Simulation summary

| Crystal | Space group | Case | Functional | Remark | Result |
|---|---|---|---|---|---|
| aluminum nitride (AlN) | - | chromium incorporated on the aluminum sublattice, charge -1, spin 2, about C3v symmetry, nucleus: N with 4 Al at 1.87 to 1.90 Å, 4.8 Å from the atom with the most spin, mean of 6 alike | HSE06 hybrid DFT | - | principal ¹⁴N hyperfine value (smallest in size) 0.32 MHz; principal ¹⁴N hyperfine value (middle in size) 0.33 MHz; principal ¹⁴N hyperfine value (largest in size) 0.57 MHz; core-polarization part of the isotropic ¹⁴N hyperfine coupling -0.03 MHz |
| Ga₇AlAs₈ | F4̄3m, No. 216 | rhenium incorporated on the gallium sublattice, an ordered alloy, on the 4a site with 4 As neighbours at a mean 2.46 Å | HSE06 hybrid DFT | - | zero phonon line (electron capture at charge +1) 1.17 eV; relaxation energy (electron capture at charge +1) 0.07 eV; emission peak if radiative (electron capture at charge +1) 1.10 eV; emission width at 300 K (electron capture at charge +1) 0.14 eV |
| bare Co(0001) | - | C atom (bonded to 2 H, C and I) of intact adsorbed EtI, coverage 1.19 per nm² | RPBE ΔSCF on r²SCAN+rVV10 geometries | its lab check passed, but had no case like this; at best metastable, as a reacted form is lower | core-level C 1s binding energy (from the Fermi level, calibrated to one measured line) 284.10 eV |
| zinc oxide (ZnO) | - | sodium–nitrogen defect pair (Na_{Zn}–N_{O}), charge +2, spin 1, about C1 symmetry, nucleus: N with 1 O at 1.25 Å, 2 Zn at 2.08 to 2.10 Å and 1 Na at 2.77 Å, part of the defect and with the most spin | DD-PBE0 on HSE06 geometries | - | isotropic ¹⁴N hyperfine coupling a 18.4 MHz; axial ¹⁴N hyperfine coupling b (A∥ = a + 2b) -16.7 MHz; quadrupole coupling eQVzz/h of ¹⁴N 1.92 MHz; net spin on the atom (in its Voronoi cell) 1.157 electrons |
| OH-terminated α-Al₂O₃(0001) with 15.3 bridging OH nm⁻² | - | band of the antisymmetric Si-C stretch of CH3 bonded to Si (mixed with the Al-O stretch of OH bonded to two Al; rock of CH3 bonded to Si; 2 modes per cell) at the reacting site before the step O-SiMe3* + ZnEt2 → O-ZnEt* + SiMe3Et (earlier: SiMe3(NMe2) binds at O-H and loses NMe2 as HNMe2), 1.4 nm² cell | r²SCAN+rVV10 | - | mean length of the stretching bonds 1.881 Å; Cartesian force constant between the bond's two atoms (along the bond) 13.9 eV/Å²; share of the named motion in the band 43 % |
| clean (110) facet of NiAl | - | ordered monolayer of the phosphonic acid C2H7O3P (R-PO(OH)2 → RPO3H* + ½ H2, R = ethyl), 4.33 molecules per nm², 1 per cell | rev-vdW-DF2 | - | mean number of bonds to the surface 2 per molecule; mean bond length from the molecule's O to the surface's Al 1.90 Å |
| C_3≡C• near the diamond(111) interface with SiO₂ | - | 0.7 Å into the diamond from interface 1, total charge 0, reaction: C• + H2 → C-H + H | r²SCAN+rVV10 | one path at one site in one model; not checked against measurements | forward barrier 0.53 eV; reaction energy (final less initial state) 0.07 eV |
| silicon carbide (SiC) | F4̄3m, No. 216 | C-site P at the 30° Si-core Shockley partial, Burgers vector 1/6⟨112⟩, line along ⟨110⟩, glide plane (111), core structure: glide set, with its core atoms paired along the line, one defect per 12.3 Å of line | dielectric-dependent r²SCAN hybrid on r²SCAN geometries | the same calculation in r2SCAN missed its lab check in Si | binding energy to the dislocation (positive if they attract, charge +1) 1.00 eV |